Calculated properties

vdW-DF2 predicts that PtSeTe (#156) (remark: doubtful: it relaxed to a cell whose proportions differ from the given one's by over 8%) has a lowest optical phonon frequency at Γ (imaginary shown as negative) of 110.2 cm⁻¹. r2SCAN meta-GGA predicts that hcp Ag (P63/mmc) has a lowest optical phonon frequency at Γ (imaginary shown as negative) of 64.46 cm⁻¹. r2SCAN meta-GGA gives MgIr$_{2}$Al (#225) a lowest optical phonon frequency at Γ (imaginary shown as negative) of 156.4 cm⁻¹. DFT (PBE) gives Pb$_{2}$AlTaO$_{6}$ (#225) a lowest optical phonon frequency at Γ (imaginary shown as negative) of 24.94 cm⁻¹.